When a Zn atom (bonded to 5 O at 1.99 to 2.29 Å) in low-density a-InGaZnO<sub>4</sub> (ρ = 5.24 g/cm³) (pristine, quenched model 5) is calculated with HSE06 on r²SCAN geometries (remark: such values missed their lab check; a learned potential made the glass), the ⁶⁷Zn quadrupole coupling C_Q (eQV_zz/h) is 18.1 MHz.
We ran r2SCAN on a Zn atom (bonded to 4 O at 1.92 to 2.01 Å) in amorphous mixed oxide of indium, gallium and zinc in the atomic proportions 1:1:2 (pristine, quenched model 2) (remark: such values missed their lab check; a learned potential made the glass) and found that its ⁶⁷Zn quadrupole coupling C_Q (eQV_zz/h) is 21.1 MHz and its EFG tensor asymmetry is 0.66.
We ran LAK on r²SCAN geometries on a Zn atom (bonded to 4 O; 3.86 Å from the defect) at interstitial H (charge -1; as a hydroxyl; nearest metals Zn at 2.4 Å, Zn at 2.5 Å, Zn at 2.6 Å, Zn at 2.6 Å and Zn at 2.7 Å) in amorphous indium zinc oxide with an atomic In:Zn ratio of 1:3 (remark: such values missed their lab check; a learned potential made the glass; it may ionize in a larger cell; metals trap two of the electrons, and in HSE06 such forms are almost never as stable as charge +1) and found that its ⁶⁷Zn quadrupole coupling C_Q (eQV_zz/h) is 26.9 MHz.
We ran HSE06 on r²SCAN geometries on a Zn atom (bonded to 4 O at 1.92 to 2.09 Å) in amorphous indium zinc oxide with an atomic In:Zn ratio of 1:5 (pristine, quenched model 1) (remark: such values missed their lab check; a learned potential made the glass) and found that its ⁶⁷Zn quadrupole coupling C_Q (eQV_zz/h) is 17.3 MHz.
When a Zn atom (bonded to 4 O; 3.47 Å from the defect) at interstitial H (charge -1; as a hydroxyl; nearest metals Zn at 2.5 Å, Zn at 2.6 Å, In at 2.6 Å, In at 2.8 Å and Ga at 2.8 Å) in amorphous mixed oxide of indium, gallium and zinc in the atomic proportions 2:1:1 is calculated with HSE06 on r²SCAN geometries (remark: such values missed their lab check; a learned potential made the glass; metals trap two of the electrons, and in HSE06 such forms are almost never as stable as charge +1; includes a lasting rearrangement of the glass; the sign means little, as η is near 1), the ⁶⁷Zn quadrupole coupling C_Q (eQV_zz/h) is -28.4 MHz.
We ran LAK on r²SCAN geometries on a Zn atom (bonded to 4 O; 3.05 Å from the defect) at an O vacancy holding two H (charge 0; as two H on metals; the missing O was bonded to 4 Zn; nearest metals Zn at 1.9 Å, Zn at 2.0 Å, Zn at 2.1 Å, Zn at 2.1 Å and Zn at 3.7 Å) in amorphous In-Ga-Zn oxide (In:Ga:Zn = 1:1:4) (remark: such values missed their lab check; a learned potential made the glass; includes a lasting rearrangement of the glass) and found that its ⁶⁷Zn quadrupole coupling C_Q (eQV_zz/h) is 17.1 MHz.
When a Zn atom (bonded to 4 O; 3.98 Å from the defect) at interstitial H (charge -1; as H on metal; nearest metals Ga at 1.6 Å, Zn at 1.9 Å, Ga at 2.5 Å, Zn at 3.2 Å and Zn at 3.5 Å) in amorphous mixed oxide of indium, gallium and zinc in the atomic proportions 1:3:6 is calculated with LAK on r²SCAN geometries (remark: such values missed their lab check; a learned potential made the glass; usually not the lowest form at this charge; the sign means little, as η is near 1), the ⁶⁷Zn quadrupole coupling C_Q (eQV_zz/h) is 14.0 MHz.
When a Zn atom (bonded to 4 O; 3.48 Å from the defect) at an O vacancy holding two H (charge 0; as two H on metals; the missing O was bonded to 4 In; nearest metals In at 2.1 Å, In at 2.1 Å, In at 2.3 Å, In at 2.5 Å and In at 3.5 Å) in amorphous indium zinc oxide with an atomic In:Zn ratio of 1:1 is calculated with LAK on r²SCAN geometries (remark: such values missed their lab check; a learned potential made the glass; includes a lasting rearrangement of the glass), the ⁶⁷Zn quadrupole coupling C_Q (eQV_zz/h) is 20.1 MHz.
We ran r2SCAN on a Zn atom (bonded to 4 O; 3.76 Å from the defect) at an O vacancy (charge 0; the missing O was bonded to 2 In and 2 Zn; nearest metals Zn at 1.6 Å, Zn at 1.7 Å, In at 1.9 Å, In at 2.6 Å and Ga at 3.4 Å) in amorphous mixed oxide of indium, gallium and zinc in the atomic proportions 2:1:2 (remark: such values missed their lab check; a learned potential made the glass) and found that its ⁶⁷Zn quadrupole coupling C_Q (eQV_zz/h) is 9.0 MHz and its EFG tensor asymmetry is 0.70.
We ran r2SCAN on a Zn atom (bonded to 4 O; 3.98 Å from the defect) at an O vacancy (charge 0; the missing O was bonded to 1 In, 1 Ga and 2 Zn; nearest metals Ga at 1.5 Å, Zn at 1.5 Å, Zn at 2.3 Å, In at 2.7 Å and Ga at 3.4 Å) in amorphous mixed oxide of indium, gallium and zinc in the atomic proportions 1:3:2 (remark: such values missed their lab check; a learned potential made the glass) and found that its ⁶⁷Zn quadrupole coupling C_Q (eQV_zz/h) is 31.2 MHz and its EFG tensor asymmetry is 0.35.
When a Zn atom (bonded to 4 O; 3.02 Å from the defect) at interstitial H (charge -1; as H on metal; nearest metals In at 1.9 Å, In at 2.1 Å, Ga at 2.2 Å, Zn at 3.0 Å and Zn at 3.1 Å) in amorphous mixed oxide of indium, gallium and zinc in the atomic proportions 5:1:3 is calculated with LAK on r²SCAN geometries (remark: such values missed their lab check; a learned potential made the glass; usually not the lowest form at this charge), the ⁶⁷Zn quadrupole coupling C_Q (eQV_zz/h) is -22.3 MHz.
When a Zn atom (bonded to 4 O at 1.90 to 2.24 Å) in amorphous mixed oxide of indium, gallium and zinc in the atomic proportions 4:2:3 (pristine, quenched model 6) is calculated with r2SCAN (remark: such values missed their lab check; a learned potential made the glass; the sign means little, as η is near 1), the ⁶⁷Zn quadrupole coupling C_Q (eQV_zz/h) is 30.4 MHz and the EFG tensor asymmetry is 0.91.